Q: What does r2SCAN give for an ordered substitutional alloy with Y occupying 1/4 of the Al sites in aluminum nitride (space group P63mc, #186) (wurtzite-derived Al3YN4 cell in P3m1, no net charge, (0001) planes fully occupied by yttrium, shear loading along [-12-10] on (10-10), relaxed so that only the applied shear stress remains) (remark: the cell distorts with no load, and only one orientation of that was followed; a plane has slipped, so the cell is no longer wurtzite)?
A: The true (Cauchy) shear stress when sheared by 1.4% is 1.57 GPa, the true (Cauchy) shear stress when sheared by 3.5% is 3.88 GPa, the true (Cauchy) shear stress when sheared by 7% is 7.46 GPa, the true (Cauchy) shear stress when sheared by 10.5% is 10.5 GPa, the true (Cauchy) shear stress when sheared by 14% is 12.8 GPa and the true (Cauchy) shear stress when sheared by 17.5% is 14.2 GPa.

Q: What does PBEsol ΔSCF on HSE06 geometries give for a C atom (bonded to 1 H at 1.08 Å and 3 C at 1.62 to 1.66 Å; 1.2 Å from the defect's centre; 0.9 Å into the 4H-SiC from the interface at the Si face (0001) of 4H-SiC) at a regular C-C bond with added 2 F (charge -2; 0.2 Å into the amorphous SiO2 from the interface at the Si face (0001) of 4H-SiC) in a stack of atomistic model 4 of SiO2 on the basal planes of 4H-SiC (remark: atoms' shifts narrowly missed their lab check; one small model of the interface; the passivant doesn't stay bonded at the defect)?
A: The C 1s core-level shift relative to the mean binding energy inside defect-free 4H-SiC is 1.31 eV, the C 1s initial-state shift with respect to the average binding energy in the interior of the 4H-SiC without the defect is 0.90 eV and the final-state shift ΔE_final(C 1s) vs. the mean line inside defect-free 4H-SiC is 0.41 eV.

Task: estimate the PBEsol result for polar orthorhombic (Pca21) HfO2 with Ca on 3.12% of the cation sites and W on 3.12% of the cation sites (stress-free, one quasi-random Hf30CaWO64 cell, uniform polarization reversal with the polar and spacer layers swapping roles) (remark: not checked against measurements).
Answer: ΔE between final and initial polarization states, E_final − E_initial, with dopants kept on their original sites 0.4 meV per formula unit and Ps along c (ΔP/2) 53.7 μC/cm2

Q: What does rev-vdW-DF2 give for the decomposition of surface-bound (CH3)3CNH2 to surface-bound (CH3)3CNH and H on Mo(110) with 10.7 coadsorbed F atoms per nm² (surface cell area 1.12 nm²) (remark: this method missed its lab check on clean surfaces' barriers; the layer has a lower arrangement that the search missed; the layer rearranges into a higher form than its reference, and a lower one may exist)?
A: The transition-state energy relative to that on the clean surface, both referenced to the gas phase is 0.18 eV.

Task: estimate the LAK on r2SCAN geometries result for an O atom (neighbours Ga at 1.88 Å (which has 4 O), Ga at 2.01 Å (5 O), In at 2.13 Å (5 O), In at 2.45 Å (5 O); 3.39 Å from the defect) at an O vacancy (charge 0; the missing O was bonded to 1 In, 1 Ga and 2 Zn; nearest metals In at 1.7 Å, Zn at 1.9 Å, Zn at 2.2 Å, Ga at 2.6 Å and In at 3.6 Å) in amorphous In-Ga-Zn-O (In:Ga:Zn = 3:2:1) (remark: such values missed their lab check; a learned potential made the glass; includes a lasting rearrangement of the glass; the sign means little, as η is near 1).
Answer: ¹⁷O quadrupole coupling constant (C_Q) 2.68 MHz and electric field gradient asymmetry parameter 0.87

Task: estimate the r2SCAN result for an In atom (with a share of the trapped electrons; neighbours O at 2.12, 2.15 and 2.22 Å; nearest metal In at 2.82 Å; 1.8 Å from the defect) at an O vacancy with one H 2.6 Å away (charge -1; as H on metal; the missing O was bonded to 4 In; the metals nearest to the vacant site are In at 1.8 Å, In at 2.1 Å, In at 2.3 Å, In at 3.0 Å and In at 3.9 Å) in amorphous In2O3 (a-In2O3) (remark: such values missed their lab check, which had only other elements; a learned potential made the glass; it may ionize in a larger cell; metals trap two of the electrons, and in HSE06 such forms are almost never as stable as charge +1).
Answer: ¹¹⁵In quadrupole coupling C_Q (eQV_zz/h) -270 MHz and electric field gradient asymmetry parameter 0.29

Q: What does r2SCAN give for the substitutional Co-Ti pair (both on Cu sites) in copper (space group Fm-3m, #225) (spin-up/spin-down pair at r = 2.48 Å, sites 2.53 Å apart in the undistorted lattice, 4 matrix atoms neighbouring both, periodic cell of 108 sites) (remark: this method missed its lab check on indium's pairs in Cu and Ag; the functionals find different magnetic states; a lower filling of the d orbitals may be missing)?
A: The binding energy (positive for attraction) is 0.158 eV.

Task: estimate the RPBE result for a single Mg adatom at a B step (with a triangular microfacet) of Zn(0001) (remark: the same calculation in r2SCAN+rVV10 missed its lab check on barriers).
Answer: barrier to adatom hopping along the ascending step edge, on the lower terrace side 0.173 eV, interlayer hopping barrier Ea, upper step edge → lower terrace 0.048 eV and exchange barrier for interlayer transport down the step, measured from the upper-edge site 0.028 eV

Q: What does HISS give for a pair made of a substitutional Pt atom and interstitial C in silicon (total magnetization (μB): 0 for q = 0, 1 for q = -1, metastable minimum for q = -1) (remark: the same atoms are lower as another defect; the spin is unsure; such values missed their lab check)?
A: The vertical emission energy for radiative electron capture at charge state 0 is 0.42 eV, the vertical photoionisation energy for electron release from charge state -1 is 0.57 eV, the vertical PL energy, valence band hole captured by the defect at q = -1 is 0.86 eV and the Franck-Condon photoionization energy for hole release from charge 0 is 1.00 eV.

Q: What does HSE06 on r2SCAN geometries give for a Zn atom (bonded to 5 O at 1.89 to 2.32 Å) in amorphous In-Ga-Zn-O (In:Ga:Zn = 5:1:3) (sample 5, generated by quenching, no defect introduced) (remark: such values missed their lab check; a learned potential made the glass)?
A: The zinc-67 quadrupolar coupling C_Q is 24.9 MHz.

Q: What does HSE06 on r2SCAN geometries give for an In atom (bonded to 5 O; 2.50 Å from the defect) at an O vacancy with one H 6.0 Å away (charge -1; as H on metal; the missing O was bonded to 1 In and 2 Ga; the metals nearest to the vacant site are In at 2.0 Å, Zn at 2.3 Å, Ga at 2.5 Å, Ga at 3.0 Å and In at 3.1 Å) in amorphous In-Ga-Zn-O (In:Ga:Zn = 2:3:1) (remark: such values missed their lab check, which had only other elements; a learned potential made the glass; it may ionize in a larger cell; metals trap two of the electrons, and in HSE06 such forms are almost never as stable as charge +1)?
A: The ¹¹⁵In quadrupole coupling C_Q (eQV_zz/h) is 146 MHz.

Q: What does PBEsol give for W diffusion along the coincidence interface of Rh(111) with Al-terminated α-Al2O3(0001) (matched at 3:1 surface cells, rotated by 30°, Al2O3 strained by -2.2% and -2.2%) (remark: the same calculation in r2SCAN missed its lab check; an idealized interface; the cell's two interfaces act on each other across the thin layer)?
A: The segregation energy, E_seg, with respect to the most stable bulk site in Rh (negative for attraction) is -0.33 eV.

Q: What does r2SCAN ΔSCF give for an added F atom (bonded to 2 Hf at 2.13 Å and 1 Pt at 2.24 Å; 1.9 Å into the monoclinic HfO2(010) from the electrode's outer plane) at interstitial F (1.9 Å into the monoclinic HfO2(010) from the electrode's outer plane) in a stack of monoclinic HfO2(010) between Pt(111) electrodes (remark: atoms' shifts narrowly missed their lab check; one small model of the interface; the oxide's binding energies are probably too high)?
A: The F 1s CEBE (zero at EF, scale calibrated to one measured line) is 684.78 eV.

Q: What does r2SCAN give for an O atom (bonded to 1 In and 2 Ga; 3.00 Å from the defect) at an O vacancy with one H 2.6 Å away (charge -1; as H on metal; the missing O was bonded to 3 In; the metals nearest to the vacant site are In at 1.6 Å, In at 2.2 Å, In at 2.5 Å, In at 2.8 Å and Ga at 3.0 Å) in amorphous indium-gallium oxide (3:1 In:Ga) (remark: not checked against measurements; a learned potential made the glass; it may ionize in a larger cell; metals trap two of the electrons, and in HSE06 such forms are almost never as stable as charge +1; without the cell's charged background, about 0.2 eV higher per unit of positive charge; with the core hole its sign may differ)?
A: The initial-state ΔBE(O 1s) vs. the O mean in the defect-free film is -0.06 eV and the O 1s BE shift (initial state only, same atom, defective minus pristine) is 0.09 eV.

Task: estimate the harmonic transition-state theory on RPBE//rev-vdW-DF2 result for dissociation of adsorbed W(C6H6) into W* and C6H6* on W(110).
Answer: lg(k_rev/s⁻¹) at 300 °C, site-normalised, unit coverages 7.6

Q: What does LDA give for GaN in the flat-layer P6_3/mmc-type hexagonal structure (planarity imposed), 33.3% of cation sites occupied by Lu (epitaxial constraint: wurtzite-phase (0001), biaxial strain -1%, single quasirandom configuration, Ga32Lu16N48) (remark: not checked against measurements)?
A: The unit-cell parameter a is 3.294 Å and the lattice constant c is 5.067 Å.

Task: estimate the r2SCAN result for an O atom (bonded to 2 In and 2 Ga; 2.65 Å from the defect) at an O vacancy holding one H (charge -1; as H on metal; the missing O was bonded to 1 In and 2 Ga; nearest metals Ga at 2.0 Å, Ga at 2.2 Å, In at 2.3 Å, In at 2.8 Å and In at 3.5 Å) in amorphous indium-gallium oxide (1:1 In:Ga) (remark: not checked against measurements; a learned potential made the glass; metals trap two of the electrons, and in HSE06 such forms are almost never as stable as charge +1; includes a lasting rearrangement of the glass; without the cell's charged background, about 0.2 eV higher per unit of positive charge; with the core hole its sign may differ).
Answer: initial-state ΔBE(O 1s) vs. the O mean in the defect-free film -0.01 eV and O 1s BE shift (initial state only, same atom, defective minus pristine) 0.09 eV

Q: What does r2SCAN+rVV10 give for a gain peak (mostly the antisymmetric C-H stretch of CH3 bonded to C; the lower in wavenumber of 2 such) in the infrared difference spectrum (after less before, reacting groups only, field normal to the surface, 20 cm-1 line width) of the step Ru(dmbd)(CO)3 → Ru(dmbd)(CO)2* + CO* (dmbd = 2,3-dimethylbutadiene) on Al(111) with no preadsorbed species (cell area 1.1 nm²) (remark: such values missed their lab check in r2SCAN+rVV10; the product may have lower forms)?
A: The harmonic wavenumber is 3058 cm-1.

Q: What does RPBE on r2SCAN geometries give for Pt solute in dimolybdenum carbide (space group Pbcn, #60) (Δμi ≤ 0 and vacancy E_f ≥ 0 as the only bounds on the rich limits, no limits from other compounds) (remark: not checked against measurements; a lower, disordered structure isn't counted; this route is in doubt)?
A: The activation energy for interstitial diffusion at equilibrium under Mo-rich conditions, referenced to the most stable site is 4.75 eV and the activation energy for interstitial diffusion at equilibrium under C-rich conditions, referenced to the most stable site is 5.02 eV.

Task: estimate the HISS result for V_Al near the Al2O3/Al0.25Ga0.75N(0001) interface (6.0 Å into the Al0.25Ga0.75N from interface 1, the Ga face, (0001), of Al0.25Ga0.75N against Al2O3, at a site bonded to 4 N, Fermi level at the VBM of Al0.25Ga0.75N, against fcc Al) (remark: one site in one model; a broken-symmetry spin state; a hybrid's energy for a metal is a doubtful reference; not checked against measurements).
Answer: E_f (q = +1) 8.51 eV

Task: estimate the ωB97M-V/SMD//B3LYP-D4 result for the first transition state in the aqueous cleavage of the Sn-O bond of Sn(CH3)(OH)2-OSn(OH)2CH3 (a cluster model of a tin-oxo resist) by HF with H3O⁺ (3 further explicit waters, etchant at 1 mol/L, its parts already together, a path on which the metal first binds the new group; at this point: Sn-F forms and H transfer) (remark: the vibrations don't confirm a saddle).
Answer: Wiberg bond index of the Sn–O bond to the leaving group 0.53, IAO net charge q(Sn) of the central atom 1.86 e, leaving-oxygen IAO charge -0.84 e and Wiberg bond index of the forming Sn–F bond 0.06

Q: What does harmonic transition-state theory on optB88-vdW//rev-vdW-DF2 give for CH3CH(CH3)OH* → CH3C(CH3)OH* + H* on Ru(0001) at a MeCp precoverage of 1.9 nm⁻² (surface cell area 1.59 nm²) (remark: the same calculation in rev-vdW-DF2 missed its lab check on clean surfaces' barriers; may be too fast, as any rise to the separated fragments isn't counted)?
A: The log10(k1/s⁻¹), forward step, T = 200 °C is 3.0, the log10(k1/s⁻¹), forward step, T = 300 °C is 4.7 and the log10(k1/s⁻¹), forward step, T = 400 °C is 5.8.

Task: estimate the LC-ωPBE-D3(BJ)/SMD//B3LYP-D4 result for F⁻-induced Zr–O bond scission in the ZrO2 model cluster Zr(OH)3-OZr(OH)3 in water (no further explicit solvent waters, etchant at 1 M, metal binds the new group first) (remark: this method missed its lab check; the change with temperature is unreliable; the metal has fewer neighbors than in many solids, so may react far more easily than its film; the metal may hold too few waters; with so few waters the barrier may be far off; ωB97M-V's barriers on metals are below measured ones; forms with a further bridge, which can be much lower, were left out).
Answer: log10 of the pseudo-first-order Eyring rate constant per bond in s⁻¹ at 80 °C and 1 mol/L etchant -1.6

Q: What does PBE0-D3(BJ)/SMD//B3LYP-D4 give for the cleavage of the Si–Ge bond by aqueous OH⁻ in the Si(GeH3)(OH)2-GeH3 cluster model of SiGe (no additional explicit waters, 1 M etchant, associative pathway) (remark: this method missed its lab check; in ωB97M-V/SMD it lies below a neighboring minimum, so is no barrier from that side; with so few waters the separated reactants lie too high, so the etchant seems too reactive)?
A: The Gibbs energy at 25 °C of the second transition state, where the silicon–germanium bond breaks, referenced to infinitely separated reactants is -53.6 kJ/mol.